{"compound": "BaSrBiInS5", "space_group": "Cmc2_1", "method": "r2SCAN meta-GGA", "mean clamped-ion dielectric constant": 6.221, "directionally averaged long-wavelength refractive index": 2.494}
{"compound": "NaTlInNbTe4", "space_group": "I222", "method": "r2SCAN meta-GGA", "remark": "doubtful", "mean clamped-ion dielectric constant": 9.805, "directionally averaged long-wavelength refractive index": 3.131}
{"compound": "Ba2S3", "space_group": "P-1", "method": "DFT (PBEsol)", "mean clamped-ion dielectric constant": 6.363, "directionally averaged long-wavelength refractive index": 2.522}
{"compound": "Rb2Ca2SbBi", "space_group": "P4mm", "system": "under uniaxial strain of -1.5% in the [100] direction", "method": "DFT (PBEsol)", "remark": "doubtful", "mean clamped-ion dielectric constant": 6.602, "directionally averaged long-wavelength refractive index": 2.569}